With GGA-PBE, we obtain for Li4YScSi4 (P4/mmm) a density of 2.64 g/cm³, an energy above competing phases of 64 meV/atom, a cohesive energy of 3.75 eV/atom and a states at Fermi level of 0.29 per eV per atom.
With GGA-PBE, we obtain for Zn2BeO3 (Cmc21, orthorhombic) a density of 5.10 g/cm³, an energy above competing phases of 27 meV/atom and a cohesive energy of 4.39 eV/atom.